{"compound": "single Cl atom adsorbed on W(211)", "method": "transition-state theory on PBEsol", "remark": "the same calculation in r2SCAN+rVV10 missed its lab check on barriers", "rate per path of hopping in the second easiest direction (25 °C) [s⁻¹]": 0.0012, "rate per path of hopping in the second easiest direction (100 °C) [s⁻¹]": 1.6, "rate per path of hopping in the second easiest direction (250 °C) [s⁻¹]": 6200, "rate per path of hopping in the second easiest direction (400 °C) [s⁻¹]": 590000}
{"compound": "amorphous In-Zn-O with In:Zn = 1:5", "system": "O atom (bonded to 1 In and 3 Zn; 3.10 Å from the defect) at interstitial H (charge -1; as H on metal; nearest metals In at 1.8 Å, Zn at 1.8 Å, Zn at 2.8 Å, Zn at 2.9 Å and Zn at 3.0 Å)", "method": "LAK on r²SCAN geometries", "remark": "such values missed their lab check; a learned potential made the glass; usually not the lowest form at this charge", "quadrupole coupling C_Q of ¹⁷O [MHz]": -1.97}
{"compound": "palladium", "space_group": "Fm3̄m", "system": "F in an interstitial position, in equilibrium with F₂ at 1 bar, compound phases excluded", "method": "RPBE on rescaled r²SCAN geometries", "remark": "not checked against measurements; run without spin, though r2SCAN would give the crystal moments", "log10 of the solubility in F atoms per host atom (100 °C)": -22.7, "log10 of the solubility in F atoms per host atom (400 °C)": -14.3, "log10 of the solubility in F atoms per host atom (800 °C)": -10.4}
{"compound": "a-InGaZnO (In:Ga:Zn = 3:1:1)", "system": "O atom (bonded to 3 In and 1 Ga at 1.90 to 2.26 Å), defect-free, melt-quenched sample 6", "method": "HSE06 on r²SCAN geometries", "remark": "such values missed their lab check; a learned potential made the glass", "quadrupole coupling C_Q of ¹⁷O [MHz]": -1.62}
{"compound": "aqueous-phase scission of the germanium–silicon bond in GeH₂F-SiH₃ (a molecular model for SiGe) by HF", "system": "3 more waters included explicitly, 1 mol dm⁻³ etchant, proceeds directly with no adduct", "method": "B3LYP-D4/C-PCM", "remark": "this method missed its lab check; ωB97M-V's barriers for Ge and SiGe are far above those from measured etch rates", "Gibbs energy rise at 25 °C (between the two points that set ωB97M-V's barrier) [kJ/mol]": 174.0}
{"compound": "isolated Au atom adsorbed on the basal plane of single-layer 1T-PtS₂", "method": "transition-state theory on rev-vdW-DF2 with r²SCAN+rVV10's prefactor", "remark": "the same calculation in r2SCAN+rVV10 missed its lab check on barriers", "rate per path of hopping in the easiest direction (25 °C) [s⁻¹]": 7.9e+08, "rate per path of hopping in the easiest direction (100 °C) [s⁻¹]": 3.2e+09, "rate per path of hopping in the easiest direction (250 °C) [s⁻¹]": 1.5e+10, "rate per path of hopping in the easiest direction (400 °C) [s⁻¹]": 3.7e+10}
{"compound": "unpassivated clean AlN(101̄0) surface", "system": "reaction GaCl3(g) → GaCl2* + Cl* (dissociative adsorption; GaCl2 goes to the N atom and Cl to the Al atom) at two bonded surface atoms (bare Al and bare N), slab model with a 1.23 nm² lateral cell", "method": "rev-vdW-DF2//r²SCAN+rVV10", "remark": "r2SCAN+rVV10 missed its lab check on barriers; a higher saddle may lie on the way; the saddle covers only a later part of the step; the saddle covers only part of the step; the saddle may be that of another motion", "reverse barrier [eV]": 0.25}
{"compound": "monoclinic gallium oxide", "system": "pair made of Ga-site Zr and a Ga vacancy defect, Ga sites with 4 O ligands, mean bond length 1.84 Å, and 4 O ligands, mean bond length 1.84 Å, net spin moment 2 μB when the charge is 0 and 1 μB when it is -1", "method": "DD-r²SCAN", "remark": "it has rearranged away from the named sites; one charge is never the lowest (negative U); from an extrapolated curve; such barriers missed their lab check, and real ones can be far lower", "classical capture barrier from the configuration-coordinate curves (electron capture at charge 0) [eV]": 0.39}
{"compound": "sphalerite-type ZnS(110) with a 2:1 mix of molecular and dissociated (SH + H) H₂S, totaling one molecule per surface Zn", "system": "band of the less bonded S-H stretch of hydrogen-bonded SH2 bonded to Zn (one mode per cell) at the reacting site before the step S-H* + SiMe3(NMe2) → S-SiMe3* + HNMe2, computational cell 1.2 nm² in area", "method": "DFT-PBEsol", "remark": "not checked against measurements; rough, from few k-points", "infrared intensity (per cell, summed over both in-plane directions) [km/mol]": 280}
{"compound": "BH₂OC(CH₃)(CHC(CH₃)(O))(ads) → BHOC(CH₃)(CHC(CH₃)(O))(ads) + H(ads) on Ru(101̄5)", "method": "harmonic transition-state theory on optB88-vdW//rev-vdW-DF2", "remark": "the same calculation in rev-vdW-DF2 missed its lab check on barriers; a lower, chelated state may have been missed", "log10 of the forward rate constant in s⁻¹ (200 °C)": 12.8, "log10 of the forward rate constant in s⁻¹ (300 °C)": 13.0, "log10 of the forward rate constant in s⁻¹ (400 °C)": 13.0}
{"compound": "amorphous In-Zn-O with In:Zn = 1:3", "system": "O atom (bonded to 2 In and 2 Zn; 3.93 Å from the defect) at an O vacancy holding one H (charge -1; as H on metal; the missing O was bonded to 3 In and 1 Zn; nearest metals In at 1.6 Å, In at 2.0 Å, Zn at 2.3 Å, In at 2.7 Å and In at 3.6 Å)", "method": "DFT (r2SCAN)", "remark": "such values missed their lab check; a learned potential made the glass; it may ionize in a larger cell; metals trap two of the electrons, and in HSE06 such forms are almost never as stable as charge +1", "quadrupole coupling C_Q of ¹⁷O [MHz]": 2.89, "field-gradient asymmetry η": 0.74}
{"compound": "aluminum (111) (clean starting surface, added fluorine coverage 3.6 nm⁻²)", "system": "recoil ejection of AlF from the surface, 5.645 eV recoil along the outward surface normal applied to AlF as a unit, 3 Al-Al and 2 Al-F surface bonds, Al 1.57 Å beneath the topmost atom, 0.83 nm² supercell, T = 0 K, single MD trajectory", "method": "r²SCAN molecular dynamics", "force pulling the AlF back (at 12.34 fs) [eV/Å]": 3.33, "force pulling the AlF back (at 24.54 fs) [eV/Å]": 3.45, "force pulling the AlF back (at 40.47 fs) [eV/Å]": 2.79, "force pulling the AlF back (at 69.89 fs) [eV/Å]": 0.71, "force pulling the AlF back (at 112.39 fs) [eV/Å]": 0.34, "force pulling the AlF back (at 167.96 fs) [eV/Å]": 0.05}